Calculated properties

Crystal & Case & Theory & Remark & Base-10 logarithm of the zero-point-corrected forward rate in s⁻¹ at 125 °C & Base-10 logarithm of the zero-point-corrected forward rate in s⁻¹ at 400 °C & Common logarithm of the zero-point-corrected back-reaction rate in s⁻¹ at 125 °C & Common logarithm of the zero-point-corrected back-reaction rate in s⁻¹ at 400 °C \\
\hline
Ge dangling bond backed by two Si and one Ge near the interface of SiO2 on relaxed Si0.75Ge0.25(001) & 0.9 Å into the Si0.75Ge0.25 from interface 1, total charge 0, reaction: Ge• + H2O → Ge-OH + H & r2SCAN + transition-state theory with a kT/h prefactor & one path at one site in one model; the released atom ends up bonded, not free; not checked against measurements & 5.6 & 8.8 & 5.1 & 8.5 \\